## SnHgCa₂(110) slab (Fm3̄m, No. 225), 16.0 Å film
GGA-PBEsol results
theoretical Eg: 0.0 eV

## NbRb₃Se₃Te (R3m, No. 160), neutral Nb antisite on the Te site (Nb_{Te}), 32-atom cell
MS2 results
M_tot per cell: 5 μB
largest on-site spin moment: 3.155 μB